Computed values

* ScZr7 in Immm, no. 71, (010) face, t_film = 9.8 Å: r2SCAN+SOC workfunction 3.4 eV
* Pd5BiSe2, Sb_Bi center in a sheet, 1/4 substitution: BEEF-vdW workfunction 5.0 eV
* Zr4AuAs in P4/mcc, no. 124, (101) face, t_film = 6.3 Å: HSE06 workfunction 3.6 eV
* HfAg3 in P4/nmm, no. 129, (100) face, t_film = 8.0 Å: PBEsol workfunction 3.8 eV
* NiPtBi2 in P-3m1, (11-20) surface, 8.5 Å film: PBEsol workfunction 4.4 eV
* LaScNi2Si2, (11-20) thin film, roughly 8 angstroms thick, using the ordered phase's crystallographic axes, outermost lanthanum atoms replaced by lutetium: mBEEF workfunction 4.2 eV
* TiTa2Ge3Si3 in C2, (001) surface, 20.0 Å film: r2SCAN workfunction 4.2 eV
* PdAuIn2 in Fm-3m, no. 225, (110) face, t_film = 11.7 Å: WC workfunction 4.4 eV
* Ni2SnSb, (010) thin film, roughly 10 angstroms thick, using the ordered phase's crystallographic axes, outermost tin atoms replaced by germanium: HSE06 (remark: doubtful: the k-mesh, or the interpolation on it, may be too coarse) workfunction 4.6 eV
* Cu2SiTe3 in Fdd2, no. 43, (010) face, t_film = 6.2 Å: PBEsol workfunction 5.0 eV
* Au3Ag2 in P4/m, no. 83, (110) face, t_film = 18.0 Å: LDA workfunction 4.7 eV
* Ni6Zn2Ge, (10-10) thin film, roughly 12 angstroms thick, using the ordered phase's crystallographic axes, outermost nickel atoms replaced by palladium: r2SCAN workfunction 4.8 eV
* Y6Rh5Pd in Cmmm, no. 65, (010) face, t_film = 21.5 Å: r2SCAN workfunction 3.5 eV
* Cr2Co in I4/mmm, (001) surface, 11.1 Å film: r2SCAN-L workfunction 5.0 eV
* zeta-V4C3, (10-11) face, t_film = 12.5 Å: BEEF-vdW workfunction 4.9 eV
* TiMoC, (110) thin film, ~8 Å thick: PBEsol workfunction 3.6 eV